| crystal | space group | system | theory | remark | result |
|---|---|---|---|---|---|
| Cd2BiSbO6 | R-3 | on the lattice of Zn2BiSbO6 | r2SCAN | - | median optical transition energy E_med 7.725 eV |
| VWS3Se | P3m1 | at 4 GPa | r2SCAN+D3(BJ)-ATM | - | calculated E_gap 0.00 eV |
| MgCePd2P2 | P-3m1 | on the lattice of MgCeNi2P2 | r2SCAN | - | mean nearest-neighbour (NN) spacing 2.456 Å; average distance from the Pd site to its 3 nearest neighbors 2.338 Å |
| V3C | Pnma | - | mBEEF | doubtful: it includes the strain energy of another functional's geometry | relative total energy (Cmcm phase taken as zero) 26.58 meV per atom |